DFT results

| compound | symmetry | method | remark | result |
|---|---|---|---|---|
| Ge5SiN8 | I-4 | PBEsol | - | lowest optical phonon at the zone centre (negative if imaginary) 153.5 cm⁻¹; mean electronic relative permittivity 5.534; long-wavelength refractive index (mean over directions) 2.353; birefringence (extraordinary less ordinary index) -0.003 |
| tetragonal Ba2 Ni1 O6 V1 | No. 123 | r²SCAN | doubtful: it includes the strain energy of another functional's geometry | formation energy -2.4 eV per atom |